DFT results

Task: estimate the DFT (PBE) result for Te4Se5 (P1, no. 1) (P1-ordered, unlike-pair fraction 22%) (remark: doubtful: it includes the strain energy of another functional's geometry).
Answer: energy measured from that of the P1 ordering with an unlike-pair fraction of 89% 33.29 meV/atom